Calculated properties

## GaAlAsSb [Pmc21], (110) surface, 14.4 Å film
PET-OMat-S (machine-learned potential) results
E_surf: 0.44 J m-2